First-principles data

With r²SCAN+rVV10 with HSE06 band edges, we obtain for interstitial Na in zinc-blende InAs (space group F-43m) (in the growth that favours it most) a ΔEf(q = +1) with the Fermi energy at the VBM of -0.11 eV and a ΔEf(q = 0) with the Fermi energy at the VBM of 0.32 eV.
With r2SCAN meta-GGA, we obtain for a neutral Cu vacancy in Cu3Al (space group Pmmn) (site 2a at 0.25 0.25 0.17, Cu-rich) an energy of formation with atoms fixed at their unrelaxed positions of 1.14 eV and a Δμ_tot of 0.0 Bohr magnetons.
With r²SCAN with HSE06 band edges, we obtain for Si vacancy in BeAl2SiN4 (space group I-42m) a number of unpaired electrons in the +4 charge state of 0.00, a number of unpaired electrons in the +3 charge state of 1, a number of unpaired electrons in the +2 charge state of 0.00, a number of unpaired electrons in the 0 charge state of 0.00, a number of unpaired electrons in the -1 charge state of 3 and a number of unpaired electrons in the -2 charge state of 2.
With r²SCAN+U, we obtain for the (0001) surface of ilmenite-type MnGeO3 (space group R-3) (ending in Mn over 3 O, from the bulk band edges) a CBM depth below vacuum of 1.88 eV.